crystal; system; method; remark; result
near-interfacial O_i defect in an a-SiO₂/a-InGaZnO₄ stack; defect 5.7 Å deep in amorphous InGaZnO₄ from interface 1, attached to 1 In, 1 O and 1 Zn when its charge is +2, to 2 Ga, 1 In and 1 Zn when it is -2; HISS; "one site in one model; a metastable level in HSE06; not converged with the cell's size; an unsure charge correction; its depth differs with its charge; the same calculation in HSE06 missed its lab check"; +2/+1 CTL referenced to the VBM of amorphous InGaZnO₄ 2.02 eV
an O vacancy near the interface of amorphous Al2O3 on amorphous InGaZnO4; 2.5 Å into the amorphous InGaZnO4 from interface 2; HISS; "one site in one model; the glass itself may hold the carrier; the defect moves or rebonds away from this site; a lower state of another sort isn't counted; a lower structure may be missing; the same calculation in HSE06 missed its lab check"; +2/0 CTL referenced to the VBM of amorphous InGaZnO₄ 3.48 eV